First-principles data

At the r²SCAN+rVV10 level, carbon at the coherent interface between copper (111) and bilayer hexagonal BN (energetically preferred site, 0.66 nm² of interface per solute atom, 1:1 surface cells matched at 0°, mismatch strain of 0.7% and 0.7% taken up by BN) (remark: an idealized interface, with no sites tried inside the BN) shows a shortest C–Cu interatomic distance involving the solute of 1.87 angstrom, a net atomic charge of the C solute (Bader) of -1.00 e, a magnetic moment of the C solute (Hirshfeld) of 0.00 μ_B and a Voronoi cell volume of the C solute of 7.2 Å^3. At the r2SCAN level, carbon at the Σ5 (310)[001] symmetric tilt grain boundary in fcc copper (optimal segregation site, A = 0.81 nm² per solute atom) shows a shortest C–Cu interatomic distance involving the solute of 1.95 angstrom, a net atomic charge of the C solute (Bader) of -1.05 e and a Voronoi cell volume of the C solute of 7.5 Å^3.